DFT results

Q: What does r²SCAN give for an extra Cs atom in organosilicate glass (SiCOH) whose bridges are one-quarter CH₂ (charge +1, mean over cells' lowest sites) (remark: the glass is a bond-switching model)?
A: The net Bader charge of Cs is 0.93 e and the total magnetization is 0 μB.

Task: estimate the r²SCAN+rVV10 result for single Cs atom on unsupported 1H-phase WS₂ monolayer with one W atom removed (where it lands).
Answer: net Bader charge of Cs 0.90 e, Hirshfeld magnetic moment of Cs 0.00 μB, total magnetization 1 μB and distance of closest approach between Cs and S atoms 3.35 Å

Q: What does r²SCAN give for Cs interstitial in hydrogenated amorphous silicon nitride (a-SiN:H, 20 at.% H) (charge +1, mean over cells' lowest sites) (remark: the glass is a bond-switching model; the guest binds to a flaw of the glass in some cells)?
A: The net Bader charge of Cs is 0.85 e and the total magnetization is 0 μB.